DFT results

Calculations on CsAg3S2 [C2/m] with r2SCAN (remark: without LO-TO splitting) yield a highest-frequency Γ mode without LO–TO splitting of 272 cm⁻¹.